DFT results

compound; symmetry; case; functional; remark; harmonic average of the effective mass of holes over crystal directions [m_0]
scheelite-type LuVO4; I41/a; -3.6% biaxial strain in the (110) plane, other dimensions held; r2SCAN; doubtful; 1.807